First-principles data

crystal; symmetry; method; electronic permittivity; lowest optical vibration at Γ [cm⁻¹]; highest vibration at Γ, with the longitudinal shift [cm⁻¹]
orthorhombic Bi2O3; Pnma; r2SCANh; 5.43; 12; 607